Bi1 Ca1 Pd1(110) surface (F4̄3m, cubic) (4.7 Å film) was studied in MS-PBEl, where its electronic DOS in a window of about ±0.2 eV centered on the Fermi energy equals 0.730 states/eV per atom.
A nanosheet of S5 Se1 Sn3 (P31m, trigonal) (2 layers) was studied in HISS, where its calculated energy band gap equals 2.5 eV.
Al4Si (I4/m) was studied in PBEsol, where its heat of formation equals 0.1 eV atom⁻¹.
Ca-site Na (NaCa) in Al1 Ca4 Sn3 (C2/c, monoclinic) (1 in 16) was studied in PBEsol (remark: doubtful), where its ΔE_sub equals 1.0 eV.
O substituting for N (next to 2 Ga and 2 In) in InGa3N4 (Pmm2) (1 in 16) was studied in LDA (remark: doubtful: it includes the strain energy of another functional's geometry), where its ΔE_sub equals -1.5 eV.
B1 Cr1 Zr1 (P4/nmm, tetragonal) was studied in HSE06, where its electronic DOS in a window of about ±0.2 eV centered on the Fermi energy equals 0.529 states/eV per atom.
Ir2 Ni1(001) surface (Pnma, orthorhombic) (11.8 Å film) was studied in LDA, where its vacuum work function equals 5.1 eV.
Within PBEsol, Cs1 Po1(112̄0) surface (P6₃/mmc, hexagonal) (9.3 Å film) (remark: doubtful) is found to have a vacuum work function of 3.2 eV.